{"formula": "amorphous In-Ga-Zn oxide (In:Ga:Zn = 2:1:1)", "case": "In atom (neighbours O at 2.01, 2.07, 2.07 and 2.25 Å; nearest metal Zn at 3.16 Å; 2.31 Å from the defect) at an O vacancy (charge +1; the missing O was bonded to 1 In, 1 Ga and 1 Zn; nearest metals Ga at 1.6 Å, In at 2.3 Å, Zn at 2.6 Å, Ga at 3.4 Å and Zn at 3.5 Å)", "xc": "LAK on r2SCAN geometries", "remark": "not checked against measurements; a learned potential made the glass; the isotropic part lacks core polarization; this form is never the stable one in HSE06", "¹¹⁵In Fermi contact hyperfine coupling [MHz]": 158, "principal hyperfine parameter Aii of ¹¹⁵In (smallest in magnitude) [MHz]": 125, "¹¹⁵In hyperfine interaction along the principal axis of second-strongest coupling [MHz]": 129, "¹¹⁵In hyperfine coupling tensor principal component (largest in magnitude) [MHz]": 221}
{"formula": "low-density a-InGaZnO4 (ρ = 5.24 g/cm³)", "case": "In atom (neighbours O at 2.10, 2.11, 2.12, 2.14 and 2.17 Å; nearest metal Ga at 3.13 Å; 4.79 Å from the defect) at an O vacancy (charge +1; the missing O was bonded to 2 Ga and 2 Zn; nearest metals Ga at 1.7 Å, Zn at 2.1 Å, Zn at 2.3 Å, Ga at 2.6 Å and Zn at 3.5 Å)", "xc": "HSE06 on r2SCAN geometries", "remark": "not checked against measurements; a learned potential made the glass; the structure isn't a minimum in HSE06; this method's Ga and In couplings were 30 to 70% too small in two measured radicals; the isotropic part lacks core polarization; this form is never the stable one in HSE06", "¹¹⁵In Fermi contact hyperfine coupling [MHz]": 135, "principal hyperfine parameter Aii of ¹¹⁵In (smallest in magnitude) [MHz]": 131, "¹¹⁵In hyperfine interaction along the principal axis of second-strongest coupling [MHz]": 131, "¹¹⁵In hyperfine coupling tensor principal component (largest in magnitude) [MHz]": 143}
{"formula": "amorphous 1:1:2 indium-gallium-zinc oxide", "case": "In atom (neighbours O at 2.04, 2.11, 2.13, 2.16 and 2.21 Å; nearest metal Ga at 2.99 Å; 4.44 Å from the defect) at an O vacancy (charge +1; the missing O was bonded to 2 Ga and 1 Zn; nearest metals Ga at 1.6 Å, Ga at 2.0 Å, Zn at 2.3 Å, Zn at 3.5 Å and Ga at 3.6 Å)", "xc": "HSE06 on r2SCAN geometries", "remark": "not checked against measurements; a learned potential made the glass; this method's Ga and In couplings were 30 to 70% too small in two measured radicals; the isotropic part lacks core polarization; this form is never the stable one in HSE06", "¹¹⁵In Fermi contact hyperfine coupling [MHz]": 58.9, "principal hyperfine parameter Aii of ¹¹⁵In (smallest in magnitude) [MHz]": 57.4, "¹¹⁵In hyperfine interaction along the principal axis of second-strongest coupling [MHz]": 57.7, "¹¹⁵In hyperfine coupling tensor principal component (largest in magnitude) [MHz]": 61.6}
{"formula": "In-Ga-O in the amorphous phase (In:Ga at. ratio 1:1)", "case": "In atom (neighbours O at 2.09, 2.10, 2.13 and 2.29 Å; nearest metal Ga at 3.10 Å; 1.94 Å from the defect) with the most spin in its sphere at an O vacancy (charge +1; the missing O was bonded to 1 In and 2 Ga; nearest metals Ga at 1.7 Å, In at 1.9 Å, Ga at 2.5 Å, Ga at 3.3 Å and In at 3.4 Å)", "xc": "LAK on r2SCAN geometries", "remark": "not checked against measurements; a learned potential made the glass; the isotropic part lacks core polarization; this form is never the stable one in HSE06", "¹¹⁵In Fermi contact hyperfine coupling [MHz]": 2010, "principal hyperfine parameter Aii of ¹¹⁵In (smallest in magnitude) [MHz]": 1918, "¹¹⁵In hyperfine interaction along the principal axis of second-strongest coupling [MHz]": 1919, "¹¹⁵In hyperfine coupling tensor principal component (largest in magnitude) [MHz]": 2192}
{"formula": "amorphous 3:1:1 indium-gallium-zinc oxide", "case": "In atom (neighbours O at 2.07, 2.14, 2.14, 2.21 and 2.27 Å; nearest metal Ga at 2.98 Å; 2.26 Å from the defect) at an O vacancy (charge +1; the missing O was bonded to 3 In and 1 Zn; nearest metals In at 2.1 Å, In at 2.3 Å, Zn at 2.6 Å, In at 2.7 Å and Zn at 2.9 Å)", "xc": "LAK on r2SCAN geometries", "remark": "not checked against measurements; a learned potential made the glass; it may ionize in a larger cell; the isotropic part lacks core polarization; this form is never the stable one in HSE06", "¹¹⁵In Fermi contact hyperfine coupling [MHz]": 996, "principal hyperfine parameter Aii of ¹¹⁵In (smallest in magnitude) [MHz]": 971, "¹¹⁵In hyperfine interaction along the principal axis of second-strongest coupling [MHz]": 973, "¹¹⁵In hyperfine coupling tensor principal component (largest in magnitude) [MHz]": 1045}
{"formula": "In-Ga-O in the amorphous phase (In:Ga at. ratio 2:1)", "case": "In atom (neighbours O at 2.12, 2.14, 2.15, 2.16 and 2.25 Å; nearest metal In at 3.21 Å; 4.45 Å from the defect) at an O vacancy (charge +1; the missing O was bonded to 2 In and 1 Ga; nearest metals In at 1.8 Å, In at 2.1 Å, Ga at 2.6 Å, Ga at 3.2 Å and Ga at 3.4 Å)", "xc": "LAK on r2SCAN geometries", "remark": "not checked against measurements; a learned potential made the glass; the isotropic part lacks core polarization; this form is never the stable one in HSE06", "¹¹⁵In Fermi contact hyperfine coupling [MHz]": 63.2, "principal hyperfine parameter Aii of ¹¹⁵In (smallest in magnitude) [MHz]": 62.5, "¹¹⁵In hyperfine interaction along the principal axis of second-strongest coupling [MHz]": 63.0, "¹¹⁵In hyperfine coupling tensor principal component (largest in magnitude) [MHz]": 64.0}
{"formula": "amorphous 2:1:2 indium-gallium-zinc oxide", "case": "In atom (neighbours O at 2.12, 2.16, 2.18, 2.19, 2.20 and 2.24 Å; nearest metal In at 3.14 Å; 5.31 Å from the defect) at an O vacancy (charge +1; the missing O was bonded to 1 In and 3 Zn; nearest metals In at 2.2 Å, Zn at 2.2 Å, Zn at 2.3 Å, Zn at 2.5 Å and Zn at 3.7 Å)", "xc": "r2SCAN", "remark": "not checked against measurements; a learned potential made the glass; it may ionize in a larger cell; this method's Ga and In couplings were 30 to 70% too small in two measured radicals; the isotropic part lacks core polarization; this form is never the stable one in HSE06", "¹¹⁵In Fermi contact hyperfine coupling [MHz]": 105, "principal hyperfine parameter Aii of ¹¹⁵In (smallest in magnitude) [MHz]": 105, "¹¹⁵In hyperfine interaction along the principal axis of second-strongest coupling [MHz]": 105, "¹¹⁵In hyperfine coupling tensor principal component (largest in magnitude) [MHz]": 106}
{"formula": "In-Zn-O in the amorphous phase (In:Zn at. ratio 1:5)", "case": "In atom (neighbours O at 2.06, 2.13, 2.18, 2.18 and 2.19 Å; nearest metal Zn at 2.94 Å; 4.95 Å from the defect) at an O vacancy (charge +1; the missing O was bonded to 1 In and 3 Zn; nearest metals Zn at 1.3 Å, Zn at 1.7 Å, Zn at 2.3 Å, In at 2.6 Å and Zn at 3.3 Å)", "xc": "r2SCAN", "remark": "not checked against measurements; a learned potential made the glass; it may ionize in a larger cell; this method's Ga and In couplings were 30 to 70% too small in two measured radicals; the isotropic part lacks core polarization; this form is never the stable one in HSE06", "¹¹⁵In Fermi contact hyperfine coupling [MHz]": 96.0, "principal hyperfine parameter Aii of ¹¹⁵In (smallest in magnitude) [MHz]": 94.0, "¹¹⁵In hyperfine interaction along the principal axis of second-strongest coupling [MHz]": 94.0, "¹¹⁵In hyperfine coupling tensor principal component (largest in magnitude) [MHz]": 101}
{"formula": "In-Zn-O in the amorphous phase (In:Zn at. ratio 1:3)", "case": "In atom (neighbours O at 2.06, 2.20, 2.20, 2.22 and 2.24 Å; nearest metal Zn at 3.39 Å; 5.4 Å from the defect) at an O vacancy (charge +1; the missing O was bonded to 1 In and 3 Zn; nearest metals In at 1.9 Å, Zn at 2.2 Å, Zn at 2.5 Å, Zn at 2.5 Å and In at 3.3 Å)", "xc": "r2SCAN", "remark": "not checked against measurements; a learned potential made the glass; it may ionize in a larger cell; this method's Ga and In couplings were 30 to 70% too small in two measured radicals; the isotropic part lacks core polarization; this form is never the stable one in HSE06", "¹¹⁵In Fermi contact hyperfine coupling [MHz]": 130, "principal hyperfine parameter Aii of ¹¹⁵In (smallest in magnitude) [MHz]": 129, "¹¹⁵In hyperfine interaction along the principal axis of second-strongest coupling [MHz]": 130, "¹¹⁵In hyperfine coupling tensor principal component (largest in magnitude) [MHz]": 130}
{"formula": "In-Zn-O in the amorphous phase (In:Zn at. ratio 1:2)", "case": "In atom (neighbours O at 2.09, 2.12, 2.13, 2.15 and 2.18 Å; nearest metal Zn at 3.03 Å; 6.41 Å from the defect) at an O vacancy holding one H (charge 0; as H on metal; the missing O was bonded to 1 In and 2 Zn; nearest metals Zn at 1.8 Å, Zn at 2.0 Å, In at 2.1 Å, In at 3.2 Å and Zn at 3.3 Å)", "xc": "HSE06 on r2SCAN geometries", "remark": "not checked against measurements; a learned potential made the glass; it may ionize in a larger cell; this method's Ga and In couplings were 30 to 70% too small in two measured radicals; the isotropic part lacks core polarization; this form is never the stable one in HSE06", "¹¹⁵In Fermi contact hyperfine coupling [MHz]": 131, "principal hyperfine parameter Aii of ¹¹⁵In (smallest in magnitude) [MHz]": 128, "¹¹⁵In hyperfine interaction along the principal axis of second-strongest coupling [MHz]": 129, "¹¹⁵In hyperfine coupling tensor principal component (largest in magnitude) [MHz]": 136}
{"formula": "amorphous 1:1:4 indium-gallium-zinc oxide", "case": "In atom (neighbours O at 2.10, 2.14, 2.15, 2.16 and 2.36 Å; nearest metal In at 3.23 Å; 3.93 Å from the defect) at an O vacancy holding one H (charge 0; as H on metal; the missing O was bonded to 2 In and 2 Zn; nearest metals In at 1.9 Å, In at 2.2 Å, Zn at 2.3 Å, Zn at 2.5 Å and In at 3.5 Å)", "xc": "LAK on r2SCAN geometries", "remark": "not checked against measurements; a learned potential made the glass; it may ionize in a larger cell; the isotropic part lacks core polarization; this form is never the stable one in HSE06", "¹¹⁵In Fermi contact hyperfine coupling [MHz]": 42.3, "principal hyperfine parameter Aii of ¹¹⁵In (smallest in magnitude) [MHz]": 41.0, "¹¹⁵In hyperfine interaction along the principal axis of second-strongest coupling [MHz]": 41.2, "¹¹⁵In hyperfine coupling tensor principal component (largest in magnitude) [MHz]": 44.7}
{"formula": "amorphous 4:1:1 indium-gallium-zinc oxide", "case": "In atom (neighbours O at 2.07, 2.17, 2.21 and 2.24 Å; nearest metal Zn at 2.91 Å; 2.64 Å from the defect) with the most spin in its sphere at an O vacancy (charge +1; the missing O was bonded to 3 In and 2 Zn; nearest metals In at 2.4 Å, Zn at 2.4 Å, In at 2.5 Å, Zn at 2.5 Å and In at 2.6 Å)", "xc": "r2SCAN", "remark": "not checked against measurements; a learned potential made the glass; it may ionize in a larger cell; this method's Ga and In couplings were 30 to 70% too small in two measured radicals; the isotropic part lacks core polarization; this form is never the stable one in HSE06", "¹¹⁵In Fermi contact hyperfine coupling [MHz]": 3698, "principal hyperfine parameter Aii of ¹¹⁵In (smallest in magnitude) [MHz]": 3631, "¹¹⁵In hyperfine interaction along the principal axis of second-strongest coupling [MHz]": 3636, "¹¹⁵In hyperfine coupling tensor principal component (largest in magnitude) [MHz]": 3827}
{"formula": "In-Ga-O in the amorphous phase (In:Ga at. ratio 3:1)", "case": "metal with the most spin at an O vacancy (charge +1)", "xc": "r2SCAN", "remark": "not checked against measurements; a learned potential made the glass; this method's Ga and In couplings were 30 to 70% too small in two measured radicals; the isotropic part lacks core polarization; such forms are almost never the stable ones; most sites may ionize in a larger cell", "isotropic ¹¹⁵In hyperfine coupling (mean over 6 sites where that is In) [MHz]": 2433, "minimum isotropic ¹¹⁵In hyperfine coupling constant among 6 sites where that atom is In [MHz]": 959, "A_iso(¹¹⁵In) (max. of 6 sites where that metal is In) [MHz]": 5305, "scatter (1σ) of the isotropic ¹¹⁵In hyperfine coupling (over 6 sites where that is In) [MHz]": 1559}
{"formula": "amorphous 1:2:1 indium-gallium-zinc oxide", "case": "In atom (neighbours O at 2.04, 2.10, 2.15, 2.16 and 2.20 Å; nearest metal Ga at 3.01 Å; 3.77 Å from the defect) at an O vacancy (charge +1; the missing O was bonded to 1 Ga and 3 Zn; nearest metals Zn at 1.8 Å, Zn at 1.8 Å, Zn at 2.1 Å, Ga at 2.7 Å and In at 3.5 Å)", "xc": "HSE06 on r2SCAN geometries", "remark": "not checked against measurements; a learned potential made the glass; it may ionize in a larger cell; this method's Ga and In couplings were 30 to 70% too small in two measured radicals; the isotropic part lacks core polarization; this form is never the stable one in HSE06", "¹¹⁵In Fermi contact hyperfine coupling [MHz]": 95.0, "principal hyperfine parameter Aii of ¹¹⁵In (smallest in magnitude) [MHz]": 95.0, "¹¹⁵In hyperfine interaction along the principal axis of second-strongest coupling [MHz]": 95.0, "¹¹⁵In hyperfine coupling tensor principal component (largest in magnitude) [MHz]": 96.0}
{"formula": "amorphous In-Ga-Zn oxide (In:Ga:Zn = 5:1:3)", "case": "In atom (neighbours O at 2.07, 2.09, 2.12, 2.17 and 2.35 Å; nearest metal Zn at 2.95 Å; 4.14 Å from the defect) at an O vacancy (charge +1; the missing O was bonded to 4 In; nearest metals In at 1.9 Å, In at 2.1 Å, In at 2.1 Å, In at 2.5 Å and Zn at 3.2 Å)", "xc": "LAK on r2SCAN geometries", "remark": "not checked against measurements; a learned potential made the glass; the structure isn't a minimum in HSE06; it may ionize in a larger cell; the isotropic part lacks core polarization; this form is never the stable one in HSE06", "¹¹⁵In Fermi contact hyperfine coupling [MHz]": 83.0, "principal hyperfine parameter Aii of ¹¹⁵In (smallest in magnitude) [MHz]": 80.0, "¹¹⁵In hyperfine interaction along the principal axis of second-strongest coupling [MHz]": 80.0, "¹¹⁵In hyperfine coupling tensor principal component (largest in magnitude) [MHz]": 88.0}
{"formula": "amorphous In-Ga-Zn oxide (In:Ga:Zn = 3:2:1)", "case": "In atom (neighbours O at 2.08, 2.09, 2.14, 2.15 and 2.46 Å; H at 2.02 Å; nearest metal In at 3.16 Å; 2.02 Å from the defect) at an O vacancy holding one H (charge 0; as H on metal; the missing O was bonded to 3 In; nearest metals In at 2.0 Å, In at 2.3 Å, In at 2.5 Å, In at 3.0 Å and In at 3.5 Å)", "xc": "HSE06 on r2SCAN geometries", "remark": "not checked against measurements; a learned potential made the glass; it may ionize in a larger cell; this method's Ga and In couplings were 30 to 70% too small in two measured radicals; the isotropic part lacks core polarization; this form is never the stable one in HSE06", "¹¹⁵In Fermi contact hyperfine coupling [MHz]": 245, "principal hyperfine parameter Aii of ¹¹⁵In (smallest in magnitude) [MHz]": 226, "¹¹⁵In hyperfine interaction along the principal axis of second-strongest coupling [MHz]": 227, "¹¹⁵In hyperfine coupling tensor principal component (largest in magnitude) [MHz]": 282}
{"formula": "In-Zn-O in the amorphous phase (In:Zn at. ratio 5:1)", "case": "In atom (neighbours O at 2.15, 2.16, 2.17 and 2.23 Å; nearest metal Zn at 2.95 Å; 1.94 Å from the defect) with the most spin in its sphere at an O vacancy (charge +1; the missing O was bonded to 4 In; nearest metals In at 1.9 Å, In at 2.1 Å, In at 2.4 Å, In at 2.9 Å and In at 3.7 Å)", "xc": "HSE06 on r2SCAN geometries", "remark": "not checked against measurements; a learned potential made the glass; it may ionize in a larger cell; this method's Ga and In couplings were 30 to 70% too small in two measured radicals; the isotropic part lacks core polarization; this form is never the stable one in HSE06", "¹¹⁵In Fermi contact hyperfine coupling [MHz]": 3314, "principal hyperfine parameter Aii of ¹¹⁵In (smallest in magnitude) [MHz]": 3243, "¹¹⁵In hyperfine interaction along the principal axis of second-strongest coupling [MHz]": 3248, "¹¹⁵In hyperfine coupling tensor principal component (largest in magnitude) [MHz]": 3450}
{"formula": "amorphous 1:4:1 indium-gallium-zinc oxide", "case": "In atom (neighbours O at 2.08, 2.10, 2.13, 2.15 and 2.26 Å; nearest metal Ga at 3.10 Å; 6.3 Å from the defect) at an O vacancy holding one H (charge 0; as H on metal; the missing O was bonded to 3 Ga; nearest metals Ga at 1.8 Å, Ga at 2.0 Å, Ga at 2.3 Å, In at 2.9 Å and Zn at 3.1 Å)", "xc": "r2SCAN", "remark": "not checked against measurements; a learned potential made the glass; the structure isn't a minimum in HSE06; this method's Ga and In couplings were 30 to 70% too small in two measured radicals; the isotropic part lacks core polarization; this form is never the stable one in HSE06", "¹¹⁵In Fermi contact hyperfine coupling [MHz]": 55.3, "principal hyperfine parameter Aii of ¹¹⁵In (smallest in magnitude) [MHz]": 53.8, "¹¹⁵In hyperfine interaction along the principal axis of second-strongest coupling [MHz]": 54.0, "¹¹⁵In hyperfine coupling tensor principal component (largest in magnitude) [MHz]": 58.1}
{"formula": "amorphous 1:3:6 indium-gallium-zinc oxide", "case": "In atom (neighbours O at 2.17, 2.17, 2.19, 2.21, 2.21 and 2.25 Å; nearest metal Zn at 2.96 Å; 7.25 Å from the defect) at an O vacancy (charge +1; the missing O was bonded to 2 Ga and 1 Zn; nearest metals Ga at 1.8 Å, Zn at 2.2 Å, Ga at 2.3 Å, Zn at 3.1 Å and Ga at 3.1 Å)", "xc": "HSE06 on r2SCAN geometries", "remark": "not checked against measurements; a learned potential made the glass; it may ionize in a larger cell; this method's Ga and In couplings were 30 to 70% too small in two measured radicals; the isotropic part lacks core polarization; this form is never the stable one in HSE06", "¹¹⁵In Fermi contact hyperfine coupling [MHz]": 24.9, "principal hyperfine parameter Aii of ¹¹⁵In (smallest in magnitude) [MHz]": 24.8, "¹¹⁵In hyperfine interaction along the principal axis of second-strongest coupling [MHz]": 24.9, "¹¹⁵In hyperfine coupling tensor principal component (largest in magnitude) [MHz]": 25.0}
{"formula": "amorphous 2:3:1 indium-gallium-zinc oxide", "case": "In atom (neighbours O at 2.08, 2.20, 2.25, 2.32, 2.33 and 2.34 Å; nearest metal Ga at 3.04 Å; 4.57 Å from the defect) at an O vacancy (charge +1; the missing O was bonded to 2 In and 2 Ga; nearest metals Ga at 1.9 Å, In at 2.3 Å, Ga at 2.5 Å, In at 2.8 Å and In at 3.6 Å)", "xc": "HSE06 on r2SCAN geometries", "remark": "not checked against measurements; a learned potential made the glass; it may ionize in a larger cell; this method's Ga and In couplings were 30 to 70% too small in two measured radicals; the isotropic part lacks core polarization; this form is never the stable one in HSE06", "¹¹⁵In Fermi contact hyperfine coupling [MHz]": 60.7, "principal hyperfine parameter Aii of ¹¹⁵In (smallest in magnitude) [MHz]": 59.9, "¹¹⁵In hyperfine interaction along the principal axis of second-strongest coupling [MHz]": 60.0, "¹¹⁵In hyperfine coupling tensor principal component (largest in magnitude) [MHz]": 62.3}
{"formula": "amorphous In-Ga-Zn oxide (In:Ga:Zn = 2:1:3)", "case": "In atom (neighbours O at 2.06, 2.16, 2.16, 2.20 and 2.21 Å; nearest metal Zn at 2.99 Å; 4.58 Å from the defect) at an O vacancy (charge +1; the missing O was bonded to 2 In and 2 Zn; nearest metals Zn at 2.0 Å, In at 2.0 Å, In at 2.4 Å, Zn at 2.8 Å and In at 3.4 Å)", "xc": "HSE06 on r2SCAN geometries", "remark": "not checked against measurements; a learned potential made the glass; it may ionize in a larger cell; this method's Ga and In couplings were 30 to 70% too small in two measured radicals; the isotropic part lacks core polarization; this form is never the stable one in HSE06", "¹¹⁵In Fermi contact hyperfine coupling [MHz]": 71.5, "principal hyperfine parameter Aii of ¹¹⁵In (smallest in magnitude) [MHz]": 70.4, "¹¹⁵In hyperfine interaction along the principal axis of second-strongest coupling [MHz]": 70.6, "¹¹⁵In hyperfine coupling tensor principal component (largest in magnitude) [MHz]": 73.4}
{"formula": "amorphous 10:1:1 indium-gallium-zinc oxide", "case": "In atom (neighbours O at 2.17, 2.18, 2.18, 2.23, 2.25 and 2.27 Å; nearest metal In at 3.08 Å; 4.69 Å from the defect) at an O vacancy (charge +1; the missing O was bonded to 3 In; nearest metals In at 2.0 Å, In at 2.2 Å, In at 2.3 Å, In at 3.1 Å and In at 3.6 Å)", "xc": "HSE06 on r2SCAN geometries", "remark": "not checked against measurements; a learned potential made the glass; it may ionize in a larger cell; this method's Ga and In couplings were 30 to 70% too small in two measured radicals; the isotropic part lacks core polarization; this form is never the stable one in HSE06", "¹¹⁵In Fermi contact hyperfine coupling [MHz]": 138, "principal hyperfine parameter Aii of ¹¹⁵In (smallest in magnitude) [MHz]": 137, "¹¹⁵In hyperfine interaction along the principal axis of second-strongest coupling [MHz]": 138, "¹¹⁵In hyperfine coupling tensor principal component (largest in magnitude) [MHz]": 140}
{"formula": "amorphous 4:2:3 indium-gallium-zinc oxide", "case": "In atom (neighbours O at 2.06, 2.14, 2.20 and 2.21 Å; nearest metal Ga at 2.97 Å; 1.89 Å from the defect) with the most spin in its sphere at an O vacancy (charge +1; the missing O was bonded to 1 In and 2 Ga; nearest metals Ga at 1.8 Å, In at 1.9 Å, Ga at 2.9 Å, In at 3.0 Å and Zn at 3.3 Å)", "xc": "r2SCAN", "remark": "not checked against measurements; a learned potential made the glass; this method's Ga and In couplings were 30 to 70% too small in two measured radicals; the isotropic part lacks core polarization; this form is never the stable one in HSE06", "¹¹⁵In Fermi contact hyperfine coupling [MHz]": 2762, "principal hyperfine parameter Aii of ¹¹⁵In (smallest in magnitude) [MHz]": 2686, "¹¹⁵In hyperfine interaction along the principal axis of second-strongest coupling [MHz]": 2687, "¹¹⁵In hyperfine coupling tensor principal component (largest in magnitude) [MHz]": 2911}
{"formula": "In-Zn-O in the amorphous phase (In:Zn at. ratio 1:1)", "case": "In atom (neighbours O at 2.06, 2.08, 2.15, 2.31 and 2.35 Å; nearest metal Zn at 2.94 Å; 5.23 Å from the defect) at an O vacancy (charge +1; the missing O was bonded to 2 In and 3 Zn; nearest metals Zn at 1.9 Å, In at 2.2 Å, Zn at 2.4 Å, Zn at 2.6 Å and In at 2.6 Å)", "xc": "LAK on r2SCAN geometries", "remark": "not checked against measurements; a learned potential made the glass; it may ionize in a larger cell; the isotropic part lacks core polarization; this form is never the stable one in HSE06", "¹¹⁵In Fermi contact hyperfine coupling [MHz]": 57.7, "principal hyperfine parameter Aii of ¹¹⁵In (smallest in magnitude) [MHz]": 56.7, "¹¹⁵In hyperfine interaction along the principal axis of second-strongest coupling [MHz]": 57.1, "¹¹⁵In hyperfine coupling tensor principal component (largest in magnitude) [MHz]": 59.3}
{"formula": "amorphous In-Ga oxide (In:Ga = 1:2)", "case": "In atom (neighbours O at 2.11, 2.15, 2.21, 2.23, 2.24 and 2.26 Å; nearest metal Ga at 2.96 Å; 4.46 Å from the defect) at an O vacancy holding two H (charge +1; as H2; the missing O was bonded to 4 Ga; nearest metals Ga at 1.9 Å, Ga at 2.2 Å, Ga at 2.3 Å, Ga at 2.3 Å and Ga at 3.3 Å)", "xc": "r2SCAN", "remark": "not checked against measurements; a learned potential made the glass; this method's Ga and In couplings were 30 to 70% too small in two measured radicals; the isotropic part lacks core polarization; this form is never the stable one in HSE06", "¹¹⁵In Fermi contact hyperfine coupling [MHz]": 38.5, "principal hyperfine parameter Aii of ¹¹⁵In (smallest in magnitude) [MHz]": 36.6, "¹¹⁵In hyperfine interaction along the principal axis of second-strongest coupling [MHz]": 37.0, "¹¹⁵In hyperfine coupling tensor principal component (largest in magnitude) [MHz]": 41.7}
{"formula": "amorphous 5:1:6 indium-gallium-zinc oxide", "case": "In atom (neighbours O at 2.08, 2.11, 2.14, 2.17 and 2.20 Å; nearest metal Zn at 3.06 Å; 4.86 Å from the defect) at an O vacancy holding one H (charge 0; as H on metal; the missing O was bonded to 2 In and 2 Zn; nearest metals In at 2.0 Å, Zn at 2.0 Å, In at 2.2 Å, Zn at 2.7 Å and Ga at 3.6 Å)", "xc": "LAK on r2SCAN geometries", "remark": "not checked against measurements; a learned potential made the glass; the isotropic part lacks core polarization; this form is never the stable one in HSE06", "¹¹⁵In Fermi contact hyperfine coupling [MHz]": 23.3, "principal hyperfine parameter Aii of ¹¹⁵In (smallest in magnitude) [MHz]": 22.1, "¹¹⁵In hyperfine interaction along the principal axis of second-strongest coupling [MHz]": 22.2, "¹¹⁵In hyperfine coupling tensor principal component (largest in magnitude) [MHz]": 25.5}